We ran LDA on a sheet of monoclinic ZrSe2I2 (C2/m, no. 12) (1 layer) and found that its VBM depth below vacuum is 5.96 eV.

When monoclinic Al5Ga2As7 (Cm, no. 8) is calculated with HISS, the calculated largest energy gap near the Fermi level is 2.342 eV and the calculated gap between the highest occupied and lowest unoccupied levels is 2.342 eV.